Calculated properties

I (Immm) by r²SCAN+rVV10 -> reflectance (450 nm) 36 %, reflectance (550 nm) 61 %, reflectance (633 nm) 64 %, reflectance (650 nm) 64 %
Fe$_5$Sn (No. 164) by r2SCAN -> resistivity times mean free path along worst axis 14.0 ×10⁻¹⁶ Ω m², spin polarisation of current 83 %